Simulation summary

- clean (110) surface of molybdenum, Sn atom (in C4H12N2Sn; bonded to 2 N, and to 4 Mo of the surface) of reacted Sn(NMe2)4 (split into C4H12N2Sn (on Mo) and 2 × C2H6N (on Mo)), at a coverage of 0.89/nm²: RPBE ΔSCF on r2SCAN+rVV10 geometries (remark: its lab check passed, but had no case like this; its calibration, in a metal, may not carry over; other products may be lower) Sn 3d5/2 binding energy (referenced to the Fermi level, calibrated to one measured line) 485.14 eV
- α-cristobalite SiO2(101) with 4.9 single silanols per nm², Sn atom (in C6H18N3Sn; bonded to 3 N, and to O of the surface) of the adsorbed product of the step O-H* + Sn(NMe2)4 → O-Sn(NMe2)3* + HNMe2, coverage 0.61 per nm²: PBEsol ΔSCF on r2SCAN+rVV10 geometries (remark: its lab check passed, but had no case like this; its calibration, in a metal, may not carry over; the product may have lower forms) BE(Sn 3d5/2) relative to E_vac of the surface prior to adsorption (single-line experimental calibration) 492.62 eV
- bare (110) surface of rutile SnO2, surface Sn atom (bonded to 5 O; 1.6 Å below the surface's top heavy atom; one of 6 alike): HSE06 ΔSCF on r2SCAN+rVV10 geometries (remark: its lab check passed, but had no case like this; its calibration, in a metal, may not carry over; less sure, as electrons probably drifted into a level that the hole pulls down) Sn 3d5/2 ionization potential (IP, relative to vacuum, aligned to one experimental line) 494.12 eV
- OH-terminated amorphous Al2O3 (7.2 OH nm⁻²), Sn atom (bonded to 4 Cl, and to O of the surface) of intact adsorbed SnCl4, at a coverage of 0.90/nm²: HSE06 ΔSCF on r2SCAN+rVV10 geometries (remark: its lab check passed, but had no case like this; one small patch, and a learned potential made the glass; the surface is metastable, as it has a lower form; its calibration, in a metal, may not carry over) BE(Sn 3d5/2) relative to E_vac of the surface prior to adsorption (single-line experimental calibration) 492.73 eV
- clean (0001) surface of ruthenium, Sn atom (in C6H18N3Sn; bonded to 3 N, and to Ru of the surface) of reacted Sn(NMe2)4 (split into C6H18N3Sn (on Ru) and C2H6N (on Ru)), at a coverage of 0.99/nm²: RPBE ΔSCF on r2SCAN+rVV10 geometries (remark: its lab check passed, but had no case like this; its calibration, in a metal, may not carry over; other products may be lower) Sn 3d5/2 binding energy (referenced to the Fermi level, calibrated to one measured line) 485.56 eV
- Si(100)-(2×1):H with H–Si–Si–H dimers, Sn atom (in Cl3Sn; bonded to 3 Cl, and to Si of the surface) of reacted SnCl4 (split into Cl3Sn (on Si) and Cl (on Si)), at a coverage of 0.85/nm²: PBEsol ΔSCF on r2SCAN+rVV10 geometries (remark: its lab check passed, but had no case like this; its calibration, in a metal, may not carry over; other products may be lower) BE(Sn 3d5/2) relative to E_vac of the surface prior to adsorption (single-line experimental calibration) 491.33 eV
- Si-terminated bare CoSi2(111) surface (outermost trilayer Si-Co-Si), Sn atom (in C6H18N3Sn; bonded to 3 N, and to Co and 2 Si of the surface) of reacted Sn(NMe2)4 (split into C6H18N3Sn (on Co and Si) and C2H6N (on Si)), at a coverage of 0.91/nm²: PBEsol ΔSCF on r2SCAN+rVV10 geometries (remark: its lab check passed, but had no case like this; its calibration, in a metal, may not carry over; other products may be lower) Sn 3d5/2 binding energy (referenced to the Fermi level, calibrated to one measured line) 485.91 eV
- bare amorphous InGaZnO4 substrate, Sn atom (bonded to 4 N, and to 2 O of the surface) of intact adsorbed Sn(NMe2)4, at a coverage of 0.86/nm²: HSE06 ΔSCF on r2SCAN+rVV10 geometries (remark: its lab check passed, but had no case like this; one small patch, and a learned potential made the glass; its calibration, in a metal, may not carry over) BE(Sn 3d5/2) relative to E_vac of the surface prior to adsorption (single-line experimental calibration) 492.68 eV
- OH-terminated amorphous HfO2 (6.7 OH nm⁻²), Sn atom (in C8H25N4Sn; bonded to 4 N, and to 2 O of the surface) of reacted Sn(NMe2)4 (turned into C8H25N4Sn (with H from the slab, on Hf and O)), at a coverage of 0.84/nm²: HSE06 ΔSCF on r2SCAN+rVV10 geometries (remark: its lab check passed, but had no case like this; one small patch, and a learned potential made the glass; its calibration, in a metal, may not carry over; other products may be lower) BE(Sn 3d5/2) relative to E_vac of the surface prior to adsorption (single-line experimental calibration) 491.31 eV
- bare NiSi(010), in the setting Pnma, whose b is the shortest axis, Sn atom (bonded to 4 Cl, and to Si of the surface) of intact adsorbed SnCl4, coverage 0.89 per nm²: PBEsol ΔSCF on r2SCAN+rVV10 geometries (remark: its lab check passed, but had no case like this; the thin slab distorts; the surface is metastable, as it has a lower form; partly dissociated, with a bond stretched by over 18%; its calibration, in a metal, may not carry over; at best metastable, as a reacted form is lower) Sn 3d5/2 binding energy (referenced to the Fermi level, calibrated to one measured line) 486.27 eV